* Na5PS [P4/mmm]: r2SCAN electron effective mass 0.20 m_0
* ZrAuAl [F-43m, #216]: PBEsol electron effective mass 0.29 m_0
* KMg<sub>4</sub>PAs<sub>2</sub> [P4/mmm, #123]: mBJ (remark: doubtful) electron effective mass 0.46 m_0
* SrGa<sub>2</sub>O<sub>4</sub> [Pnma, #62]: rMS-RPBEl electron effective mass 0.29 m_0